DFT results

According to r2SCAN+U, monoclinic MnCr(PO₄)₂ [P2₁/m, No. 11] has a B_0 of 75 GPa.
According to r²SCAN, hexagonal Bi₂Ge₃O₉ [P6₃/m, No. 176] has a ΔE_f of -1.65 eV atom⁻¹.
At the r²SCAN level, monoclinic yttrium molybdenum oxide Y₂MoO₆ [P2/c, No. 13] shows a magnetic moment per atom of 0.00 μB per atom.
At the r²SCAN level, the (110) surface of Cr3IrN [Pm-3m] shows an E_surf of 2.51 J/m2.
At the HSE06 level, monoclinic Na₃HfTaSi₃O₁₂ [Cc, No. 9] (remark: without LO-TO splitting) shows a highest optical phonon frequency at Γ of 1142 1/cm.
According to r2SCAN+rVV10, tetragonal yttrium magnesium telluride Y₅MgTe₄ [I4/m, No. 87] has a magnetic moment per atom of 0.00 μB per atom.
According to isotropic Eliashberg theory in PBEsol, Hf2ZrN [P63/mmc] has a superconducting transition temperature from isotropic Eliashberg theory of 15.0 K.
According to AMSET without the carriers' screening of phonons (r2SCAN's bands fitted to HSE06's, with spin-orbit coupling), Zn2TeSe [R3m] has a μ_n from AMSET at 900 K and 10¹⁹ electrons/cm³ of 76 cm² V⁻¹ s⁻¹.
At the r2SCAN, with independent particles level, hexagonal Y-Nb-Sn compound YNb₆Sn₆ [P6/mmm, No. 191] shows an Im(ñ) of the film at 248 nm of 2.69 and a film refractive index at 248 nm of 2.49.
At the r2SCAN, for the best-conducting or the mean polarisation level, rhombohedral Rh-Cu compound Rh₄Cu [R3̄m, No. 166] shows a lowest plasmon energy ħω_p (highest-conductivity or averaged polarization) of 9.43 eV.
According to Boltzmann equation in r2SCAN, monoclinic calcium gallium sulfide CaGa₂S₄ [P2₁/c, No. 14] has a relative coherence contribution to the lattice thermal conductivity at room temperature (BTE, r2SCAN) of 18.46 % and a mean phonon Γ/ω (r2SCAN, 300 K) of 1.9 %.
According to r²SCAN, NiIr3 [I4/mmm] has a maximum local moment m_max of 0.75 μ_B, a μ_0M_s of 0.28 T, a magnitude of the spin polarization at the Fermi level of 20 % and an energy by which FM order is favored over the best competing order of 16 meV per magnetic atom.